Calculated properties

La2 Ni1 Sn3 [Pmm2] by HSEsol -> mean atomic volume 26.0 Å3/atom
Co1 Ga2 Nb1 [P4/mmm] by DFT (PBEsol) -> lowest Γ-point phonon frequency excluding acoustic modes (imaginary reported as negative) 119.7 cm^-1
Ca4 Ga6 O13 [I-43m], in the Ca4Al6O13 lattice by DFT (PBEsol) -> lowest Γ-point phonon frequency excluding acoustic modes (imaginary reported as negative) -64.32 cm^-1
C6 Hf1 Nb3 Ta2 [P4/mmm] by DFT (PBEsol) -> E_form -0.72 eV per atom